Within r²SCAN+rVV10, Sc₄ZnAs₄S (space group No. 160) is found to have a computed minimum vertical band gap of 1.502 eV. ZrAlNaO₄ (space group No. 82) was studied in PBEsol, where its bulk modulus B equals 39 GPa. Pt₃Rh₆MoCr₂ (space group No. 12) was studied in HSE06, where its density of states within about 0.4 eV of the Fermi energy equals 0.666 states/eV per atom, its spin polarization near EF equals 21.42 % and its maximum site-projected spin moment equals 3.306 μB. Within LAK, Ir₂CaSiGe (space group No. 107) is found to have a density of states within about 0.2 eV of the Fermi energy of 0.250 states/eV per atom. Within PBEsol+SOC, Co₂CaO₆ (space group No. 162) is found to have a total magnetic moment per atom of 0.44 μ_B/atom. Within MACE-MPA-0 (machine-learned potential), AgLi₃Pd₂Y₆ (space group No. 107) is found to have a ΔEf of -0.31 eV atom⁻¹. Within SCAN, Ca₂BaP₂ (space group No. 164) (+1.5% uniaxial strain along [11-20]) is found to have a volume of 31.0 Å³ per atom. Within HISS, fcc Ir (+1.6% uniaxial strain along [110]) is found to have a density of states within about 0.2 eV of the Fermi energy of 0.644 states/eV per atom and a mean Fermi speed of 10.11 10⁵ m/s. ScSrPO (space group No. 26) was studied in WC (remark: doubtful: it includes the strain energy of another functional's geometry), where its ΔEf equals -2.13 eV atom⁻¹. Within PBEsol, GaLa₃ (space group No. 139) (remark: without LO-TO splitting) is found to have a highest optical phonon frequency at Γ of 110 cm-1. Within B1WC, ordered Cd₀.₂₅Hg₀.₅Zn₀.₂₅Te₀.₂₅S₀.₇₅ (space group No. 38) (+4.5% shear strain between [010] and [001]) is found to have a computed minimum vertical band gap of 0.847 eV. Within PBEsol, NaLi5H4At2 (space group C222) is found to have a harmonic mean of the directional hole effective masses of 0.721 mₑ, a modulus of rigidity (Hill average) of 15.37 GPa, a modulus of elasticity (Hill average) of 38.58 GPa, a frequency of the highest optical mode at Γ in the computed cell of 863.0 cm-1, an excess enthalpy over a mechanical mixture of I4/mmm Na₃H₂At and I4/mmm Li₃H₂At of 6.129 meV/atom and a Poisson's ratio νH in the Hill approximation of 0.255.